First-principles data

1. tetragonal Ca2Ru2O7 (I41/amd), palladium-on-ruthenium substitution (PdRu), sublattice concentration 1/8: r2SCAN+SOC (remark: doubtful: it includes the strain energy of another functional's geometry) substitution energy E_sub 2.11 eV
2. monoclinic BaGa4O7 (C2/c), fluorine-on-oxygen substitution (FO) (site 3 of 4), sublattice concentration 1/14: DFT-HSE06 (remark: doubtful: it includes the strain energy of another functional's geometry) substitution energy E_sub 1.24 eV
3. Fe7GaN2 (Fm-3m), S substituting for N, 1 in 8: DFT-PBEsol substitution energy E_sub 1.82 eV
4. Ta2GaC MAX phase, silicon-on-carbon substitution (SiC), sublattice concentration 1/8: DFT-r2SCAN substitution energy E_sub 4.08 eV
5. triclinic V9Te8 (P1), bismuth-on-vanadium substitution (Bi(V)) (site 1 of 9), sublattice concentration 1/18: DFT (LDA) (remark: doubtful: it includes the strain energy of another functional's geometry) substitution energy E_sub 9.32 eV
6. C40 TaSi2 (P6422), lanthanum-on-tantalum substitution (LaTa), sublattice concentration 1/18: PET-OMat-S (machine-learned potential) substitution energy E_sub 3.51 eV
7. hexagonal LaAuSb (P63/mmc), tin-on-antimony substitution (SnSb), sublattice concentration 1/12: MACE-MPA-0+D3(BJ) (machine-learned potential) substitution energy E_sub 0.24 eV
8. Al2SiO5 (Pnnm), Te substituting for Si, 1 in 4: DFT-PBEsol substitution energy E_sub 7.63 eV